DFT results

Task: estimate the HSE06 on r2SCAN geometries result for an O atom (bonded to 2 In and 1 Ga; 2.33 Å from the defect) at an O vacancy (charge +2; the missing O was bonded to 2 In and 2 Zn; nearest metals In at 2.4 Å, Zn at 2.4 Å, Zn at 2.5 Å, In at 2.7 Å and Ga at 3.4 Å) in amorphous InGaZnO4 of low density (5.24 g/cm³) (remark: such values missed their lab check; a learned potential made the glass).
Answer: ¹⁷O quadrupole coupling C_Q (eQV_zz/h) -4.88 MHz